First-principles data

H-terminated Si0.5Ge0.5(001)-(2×1) apart from the reaction site, pseudomorphically strained to Si (−2.0%), reaction SiHCl3(g) → SiHCl2* + Cl* (dissociative adsorption; SiHCl2 goes to the Ge atom and Cl to the Si atom) at the two atoms of one dimer (bare Si and bare Ge), surface cell area 2.36 nm²
functional: RPBE//r²SCAN+rVV10
remark: not checked against measurements; one random arrangement of the alloy
adsorption energy prior to reaction, negative for binding: 0.38 eV
overall reaction energy, from the separated reactants to the product: -1.15 eV

amorphous SiO2 with 4.1 OH per nm², etch step (*O)3Si(OH) + HF(g) → (*O)2SiF(OH) + *OH (HF breaking the Si-O back bond), at a site where one Si atom starts bonded to O at 1.60, O at 1.63, O at 1.64, O at 1.64 Å, 1.45 nm² cell
functional: r²SCAN+rVV10
remark: not checked against measurements; one patch of a glass that a learned potential made; one site of one small amorphous model; the surface is metastable, as it has a lower form
pre-reaction adsorption energy, negative for a bound state: -0.66 eV
reaction energy ΔE_r from the isolated reactants to the product: -1.18 eV
lowest reaction energy found among the sites, separated reactants to product: -1.68 eV

OH-terminated amorphous InGaZnO4 (6.9 OH/nm²), reaction O-H* + SiMe3(NMe2) → O-SiMe3* + HNMe2 (first ligand exchange), surface cell area 1.16 nm²
functional: rev-vdW-DF2//r²SCAN+rVV10
remark: not checked against measurements; one patch of a glass that a learned potential made
adsorption energy prior to reaction, negative for binding: -0.89 eV
reaction energy with both reactants and products at infinite separation: -0.83 eV
best-site reaction energy including product desorption, from separated reactants to separated products (best of the sites found): -0.93 eV
reaction energy ΔE, separated reactants → adsorbed products (before desorption): -1.30 eV
product desorption energy: 0.47 eV

bare Si(001)-2×1 surface with one Sn atom occupying the closest equivalent top-layer position that has no bond to the site, reaction Si2H6(g) → Si2H5* + H* (dissociative adsorption) at the two atoms of one dimer (bare Si and bare Si), surface cell area 2.36 nm²
functional: rev-vdW-DF2//r²SCAN+rVV10
remark: not checked against measurements
adsorption energy prior to reaction, negative for binding: -0.60 eV
overall reaction energy, from the separated reactants to the product: -2.25 eV

slab of Si(111) whose top-layer atoms are each capped with one H, etch step (*Si)GeCl3 + H2O(g) → *SiH + GeCl3(OH)(g) (H2O breaking the last Ge-Si back bond), 1.15 nm² supercell
functional: rev-vdW-DF2//r²SCAN+rVV10
remark: not checked against measurements
pre-reaction adsorption energy (negative = favorable): -0.24 eV
E_rxn (non-interacting products minus non-interacting reactants): 0.64 eV
energy of the adsorbed products relative to the separated reactants: 0.32 eV
desorption energy of the gas-phase product: 0.32 eV

β-Si3N4(0001) bearing 6.0 NH2 groups and 6.0 NH groups per nm², reaction N-InMe2* + NH3 → N-InMe(NH2)* + CH4 (co-reactant's ligand exchange; following N-H* + InMe3 → N-InMe2* + CH4; the grafted In is bonded to one N and two NH2 of the surface), surface cell area 1.50 nm²
functional: RPBE//r²SCAN+rVV10
remark: not checked against measurements
adsorption energy prior to reaction, negative for binding: -0.08 eV
reaction energy with both reactants and products at infinite separation: -0.54 eV
best-site reaction energy including product desorption, from separated reactants to separated products (best of the sites found): -0.66 eV
reaction energy ΔE, separated reactants → adsorbed products (before desorption): -0.48 eV
product desorption energy: -0.06 eV

clean (0001) surface of Co, reaction MoO2Cl2 → MoOCl2* + O* (dissociative adsorption), surface cell area 0.84 nm²
functional: r²SCAN+rVV10
remark: not checked against measurements
adsorption energy prior to reaction, negative for binding: -2.61 eV
energy of the product at the best site found, relative to the separated reactants: -2.31 eV

fluorinated alpha-Al2O3(0001), 15.3 F/nm², ligand transfer F* + AlCl(CH3)2 → Cl* + AlF(CH3)2, which hands Cl to a top Al atom (originally bonded to 3 O and 3 F; already with 2 Cl in place of as many F), surface unit cell of 1.37 nm²
functional: HSE06-D3(BJ)//r²SCAN+rVV10
remark: not checked against measurements
pre-reaction adsorption energy, negative for a bound state: -0.52 eV